When Ni→Ru substitution (Ni in place of Ru) at the Σ3 (112)[1-10] symmetric tilt GB in CsCl-structure RuAl (0.87 nm² per solute atom) is calculated with GGA-PBEsol (remark: not checked against measurements), the segregation energy at the most stable site, relative to a substitutional site in bulk RuAl (negative = favorable segregation) is -0.02 eV. We ran HSE on polar orthorhombic Hf$_{0.75}$Zr$_{0.25}$O$_{2}$ (space group 29) with cation-site Ga at 6.25% and compensating O vacancies on 1.56% of the O sublattice (zero external stress, random alloy modelled by one Hf$_{23}$Zr$_{7}$Ga$_{2}$O$_{63}$ SQS) (remark: not checked against measurements) and found that its cell parameter a is 5.252 Å, its lattice constant b is 5.027 Å and its lattice constant c is 5.062 Å. When the reaction Ru(PhEt)(chd)* → Ru(cyclo[CH2CHCHCHCHCH])(PhEt)* + H* on Ru(0001) precovered with 5.0 O per nm² (1.59 nm² cell, PhEt: ethylbenzene, chd: 1,3-cyclohexadiene) is calculated with RPBE//rev-vdW-DF2 (remark: any barrier to entering the layer is left out), the TS energy vs. gas-phase reactant is 1.63 eV. When a magnesium–fluorine defect pair (Mg$_{\mathrm{Hf}}$–F$_{\mathrm{O}}$) in ordered Hf$_{0.5}$Zr$_{0.5}$O$_{2}$ (Pc) (polar orthorhombic, layer-by-layer Hf/Zr ordering on (001), defect charge -1, O site (nearest neighbors: 2 Hf at 2.04–2.13 Å, 1 Zr at 2.17 Å)) is calculated with r²SCAN (remark: such values missed their lab check), the defect-induced change in the 1s binding energy of one oxygen atom 2.2 Å from the center of the defect (initial-state model, relative to the perfect crystal) is -0.50 eV, the defect-induced change in the 1s binding energy of one oxygen atom 2.4 Å from the center of the defect (initial-state model, relative to the perfect crystal) is -0.52 eV, the ΔE$_{B}$(O 1s) relative to the perfect crystal (initial state, mean of 2 atoms 2.5 Å from the defect centre) is -0.54 eV, the defect-induced change in the 1s binding energy of one oxygen atom 2.8 Å from the center of the defect (initial-state model, relative to the perfect crystal) is -0.65 eV, the defect-induced change in the 1s binding energy of one oxygen atom 2.9 Å from the center of the defect (initial-state model, relative to the perfect crystal) is -0.12 eV and the initial-state chemical shift of the oxygen 1s binding energy, referenced to the perfect host, for the atom with the 3rd highest value among 3 distinct kinds located 3.2 Å from the centre of the defect is -0.49 eV. When the B-precovered Ir(111) slab (23.6 B atoms/nm²) with adsorbed Ir(acac)3 (1.61 nm² cell, acac: acetylacetonate) is calculated with rev-vdW-DF2 (remark: the search may have missed a lower arrangement of the layer), the net atoms-in-molecules (AIM) charge of the adsorbate is 0.11 e, the adsorption-induced work function change is -1.52 eV and the upper end of the adsorbate's harmonic vibrational spectrum is 3111 cm^-1. We ran ωB97M-V//r²SCAN+rVV10 on the reaction O-H* + Ru(acac)2(CO)2 → O-Ru(acac)(CO)2* + Hacac (Ru(acac)2(CO)2 = bis(acetylacetonato)dicarbonylruthenium) at a full inhibitor layer of bis(dimethylamino)dimethylsilane (bound by SiMe2(NMe2)2 + H* → SiC4H12N* + C2H7N; 2.1 per nm²), less one molecule per cell, on a-SiO$_{2}$ with a surface OH coverage of 4.1 per nm² (surface cell area 1.45 nm²) (remark: not checked against measurements; one patch of a glass that a learned potential made; the reference layer relaxed to a lower form; the slab has a lower form) and found that its saddle-point energy relative to the isolated reactants is 0.51 eV, its E$_{TS}$ − E$_{IS}$, with the adsorbed state as initial state (IS) is 1.83 eV, its shift of the transition-state energy by the inhibitor, inhibited less uninhibited surface, each at its best site is 0.74 eV, its reaction energy from the separated reactants to the adsorbed products is -0.23 eV and its ΔE, separated reactants → separated products is 0.73 eV. When gaseous Ta(NtBu)Br3⁻ (doublet, anion of: tribromo(tert-butylimido)tantalum) is calculated with ωB97X-D3(BJ), the distance between the tantalum and nitrogen atoms is 1.767 Å, the center-to-ligand d$_{min}$(Ta–Br) is 2.517 Å, the longest center-to-ligand Ta–Br distance is 2.546 Å, the minimum Br-Ta-Br angle is 92 °, the largest bromine–tantalum–bromine bond angle is 117 ° and the Br-Ta-N bond angle (min.) is 108 °. When gaseous ZrCpH (name: (cyclopentadienyl)hydridozirconium) is calculated with ωB97X-D3(BJ), the center-to-ligand d$_{min}$(Zr–C) is 2.421 Å, the longest center-to-ligand Zr–C distance is 2.525 Å, the centre-to-ligand Zr–H distance is 1.938 Å and the angle at Zr between the Cp ring center and H is 174 °.